DFT results

O vacancy near the nitrided SiO<sub>2</sub>/4H-SiC interface (polar faces), 2.3 Å into the amorphous SiO2 from interface 1, the Si face, (0001), of 4H-SiC against nitrided SiO2, total charge 0, reaction: among the atoms of Si-Si + HF, a step that breaks Si-Si and F-H and forms Si-H, Si-H and Si-F by HISS (remark: one path at one site in one model; a more direct path may be much lower; not checked against measurements) → forward reaction barrier 1.59 eV, back-reaction barrier, E<sub>b</sub>,rev 1.55 eV
N vacancy near the interface of Si<sub>3</sub>N<sub>4</sub> on the polar faces of Al<sub>0.25</sub>Ga<sub>0.75</sub>N, 0.8 Å into the Al0.25Ga0.75N from interface 2, the N face, (000-1), of Al0.25Ga0.75N against Si3N4, total charge +2, reaction: H in the N vacancy → the vacancy + H on a nearby anion by DFT-r2SCAN (remark: one path at one site in one model; not checked against measurements) → forward reaction barrier 1.82 eV, back-reaction barrier, E<sub>b</sub>,rev 3.29 eV, reaction energy, ΔE -1.48 eV
•Si≡Si_2O defect in the near-interface region of HfO<sub>2</sub>/SiO<sub>2</sub> on (001)-oriented Si (structural model 2), 0.5 Å into the Si from interface 4, the lower (001) face of Si against SiO2, total charge -1, reaction: Si-H → H in one of that atom's back bonds by DFT-HSE06 (remark: one path at one site in one model; a carrier stays in the bands, so the reacting atoms have another charge; this method missed its lab check) → forward reaction barrier 2.05 eV, back-reaction barrier, E<sub>b</sub>,rev 0.13 eV, reaction energy, ΔE 1.92 eV
near-interfacial oxygen vacancy in the Al<sub>2</sub>O<sub>3</sub>/GaN(0001) system, 2.9 Å into the amorphous Al2O3 from interface 2, the N face, (000-1), of GaN against Al2O3, total charge +1, reaction: H in the O vacancy → the vacancy + H on a nearby anion by DFT-HSE06 (remark: one path at one site in one model; not checked against measurements) → forward reaction barrier 2.33 eV
gallium dangling bond back-bonded to three arsenic atoms near the interface of HfO<sub>2</sub> with the (110) surface of GaAs, 1.0 Å into the GaAs from interface 1, the upper (110) face of GaAs against HfO2, total charge 0, reaction: Ga-H → bare Ga + H in a nearby bond by HISS (remark: one path at one site in one model; the bonds that change differ from those named; not checked against measurements) → forward reaction barrier 1.98 eV, back-reaction barrier, E<sub>b</sub>,rev 0.65 eV, reaction energy, ΔE 1.33 eV
a regular Zn-O bond near the interface of amorphous HfO2 on amorphous InGaZn4O7, 1.9 Å into the amorphous InGaZn4O7 from interface 2, total charge 0, reaction: Zn-O + H2O → Zn-OH + H-O by r2SCAN+rVV10 (remark: one path at one site in one model; the top is that of the reactants' approach, before the bond breaks; not checked against measurements) → forward reaction barrier 0.85 eV, back-reaction barrier, E<sub>b</sub>,rev 0.37 eV
near-interface Si dangling bond with three Si back-bonds at HfO<sub>2</sub>/Si(001), 0.6 Å into the Si from interface 1, the upper (001) face of Si against HfO2, total charge 0, reaction: Si-H + HF → Si-F + H2 by RPBE (remark: one path at one site in one model; not checked against measurements) → forward reaction barrier 1.10 eV, back-reaction barrier, E<sub>b</sub>,rev 1.55 eV, reaction energy, ΔE -0.45 eV
a regular Si-N bond near the interface of nitrided SiO2 on Si(001), 1.5 Å into the amorphous SiO2 from interface 1, total charge 0, reaction: Si-N + NH3 → Si-NH2 + H-N by r2SCAN+rVV10 (remark: one path at one site in one model; the bonds that change differ from those named; not checked against measurements) → forward reaction barrier 0.73 eV, back-reaction barrier, E<sub>b</sub>,rev 0.24 eV, reaction energy, ΔE 0.49 eV
As_2O≡Ga• centre near the interface of Al<sub>2</sub>O<sub>3</sub> on cation-terminated In<sub>0.5</sub>Ga<sub>0.5</sub>As(001), 0.5 Å into the In0.5Ga0.5As from interface 1, the upper cation-terminated (001) face of In0.5Ga0.5As against Al2O3, total charge 0, reaction: Ga-H + H2O → Ga-OH + H2 by DFT-r2SCAN (remark: one path at one site in one model; not checked against measurements) → forward reaction barrier 1.16 eV
Ge_2O≡Ge dangling bond near the Ge(001)/SiO<sub>2</sub> interface, 0.6 Å into the Ge from interface 1, total charge 0, reaction: Ge• + HCl → Ge-Cl + H by RPBE (remark: one path at one site in one model; a route with other bond changes is lower; the released atom ends up bonded, not free; an end point may not be fully relaxed; may include a change elsewhere in the stack; more than one step, with one saddle converged; the path dips below its start; not checked against measurements) → forward reaction barrier 1.02 eV
near-interfacial Si DB (back bonds to 2 O and 1 Si) in the SiO<sub>2</sub>/Si<sub>0.75</sub>Ge<sub>0.25</sub>(110) structure with Si<sub>0.75</sub>Ge<sub>0.25</sub> constrained in-plane to the Si lattice, 1.4 Å into the amorphous SiO2 from interface 1, total charge 0, reaction: Si-H + NH3 → Si-NH2 + H2 by HISS (remark: one path at one site in one model; an end point may not be fully relaxed; more than one step, with one saddle converged; the path dips below its start; not checked against measurements) → forward reaction barrier 0.90 eV
O vacancy near the interface between amorphous HfO<sub>2</sub> and monolayer WSe<sub>2</sub>, HfO<sub>2</sub> on top, 6.3 Å into the amorphous HfO2 from interface 1, total charge 0, reaction: among the atoms of the O vacancy + H2, a step that breaks Hf-O, Hf-O, Hf-O and Hf-H and forms Hf-H and Hf-O by RPBE (remark: one path at one site in one model; a more direct path may be much lower; the start was held apart, and is no minimum; the H2 is bound to the site; a doubtful saddle; no saddle lies above both ends; the climb out of an intermediate well exceeds this barrier; more than one step, with one saddle converged; the start differs between HSE06 and r2SCAN; not checked against measurements) → forward reaction barrier 0.00 eV
Si_2O≡Si dangling bond near the Si(001)/Al<sub>2</sub>O<sub>3</sub> interface, 0.6 Å into the Si from interface 2, the lower (001) face of Si against Al2O3, total charge 0, reaction: Si-H + H2O → Si-OH + H2 by DFT-r2SCAN (remark: one path at one site in one model; not checked against measurements) → forward reaction barrier 1.33 eV, back-reaction barrier, E<sub>b</sub>,rev 1.45 eV, reaction energy, ΔE -0.11 eV
Ge_2O≡Ge dangling bond near the Ge(001)/Al<sub>2</sub>O<sub>3</sub> interface, 0.3 Å into the Ge from interface 2, the lower (001) face of Ge against Al2O3, total charge 0, reaction: Ge-H → bare Ge + H on a nearby anion by RPBE (remark: one path at one site in one model; not checked against measurements) → forward reaction barrier 0.41 eV
an O vacancy near the interface of HfO2 on GaN(0001), 4.8 Å into the amorphous HfO2 from interface 1, the Ga face, (0001), of GaN against HfO2, total charge +1, reaction: H in the O vacancy → the vacancy + H on a nearby anion by DFT-r2SCAN (remark: one path at one site in one model; a higher saddle may be missing; not checked against measurements) → forward reaction barrier 2.76 eV, back-reaction barrier, E<sub>b</sub>,rev 0.60 eV
regular Si-O bond near the interface of SiO2 on relaxed Si0.25Ge0.75(001), 0.4 Å into the Si0.25Ge0.75 from interface 1, total charge 0, reaction: Si-O + H2 → Si-H + H-O by DFT-HSE06 (remark: one path at one site in one model; not checked against measurements) → forward reaction barrier 2.15 eV